Simulation summary

NbSSe (Pm)
functional: vdW-DF-cx
remark: doubtful
DOS within ~0.4 eV of E_F: 0.650 states/eV per atom

ordered Zr0.75Ti0.25GeSi (C222)
functional: PET-OMat-S (machine-learned potential)
transverse elastic wave velocity in the polycrystal: 3.705 km s⁻¹
θ_D from elastic constants: 474.3 K

YScGa2N4 (C2/m)
functional: PBEsol
theoretical VBM–CBM gap: 1.26 eV

TiMo (Cmmm), neutral Ti-on-Mo antisite defect (TiMo), 32-site supercell, μ_Ti at the Ti-rich limit
functional: PET-OMat-S (machine-learned potential)
defect formation enthalpy ΔH_f: 0.03 eV

MoSi4C5 (P3m1), N dopant on a C site (NC) (site 5 of 5), 5% N substitution
functional: AM05
DOS within ~0.4 eV of E_F: 0.254 states/eV per atom

GeSi5 (P-1), neutral vacant Ge site (VGe), 24-site supercell, μ_Si at the Si-rich limit
functional: MACE-MPA-0 (machine-learned potential)
remark: doubtful: the cell, or its vacuum, may be too small for this result
defect formation enthalpy ΔH_f: 2.82 eV

ordered Ta0.5Nb0.5C(10-10) surface (R-3m), film thickness 4.5 Å
functional: PET-MAD-S 1.6 (machine-learned potential)
surface formation energy: 3.80 J/m2

PtNiGe2 (Pmn21), (100) surface, 3.7 Å film
functional: optB88-vdW
work function Φ: 5.09 eV